Crystal	Space group	Method	Excess enthalpy over a mechanical mixture of Cmc21 MgCdZnO3 and Cmc21 MgCdZnS3 [meV atom⁻¹]
Mg2Cd2Zn2SO5	Cm	DFT (PBE)	78.58